Calculated properties

Crystal  Case  Functional  Remark  Bader charge of the attacked Ga [e]  Bader charge of the leaving O [e]  Bader charge of the molecule's F [e]  Bader charge of the transferred H [e]
glassy InGaZnO4  reaction Ga-O + HF → Ga-F + H-O of one molecule with one Ga-O bond, at one 2 Å bond picked for a low transition state, with the attacked Ga bonded to 5 O, and the leaving O to 2 Ga and 2 In at angles of 93°, 100° and 121° to the bond, in the product  r2SCAN+rVV10  a learned potential made the glass; other bonds change too; the molecule splits at another bond first; the attacked bond doesn't fully break  1.98  -1.32  -0.79  0.65